DFT results

Compound	Space group	Case	Theory	Cell parameter a [angstrom]	c [angstrom]	Volumetric mass density [g/cm³]	⟨dNN⟩ [angstrom]	Smallest first-neighbour distance of platinum [angstrom]	Maximum distance from Pt to its first-shell neighbors [angstrom]
TiRuPt2Si5	P3m1	-1.5% uniaxial strain along [0001]	r²SCAN	4.027	10.15	7.913	2.456	2.478	2.592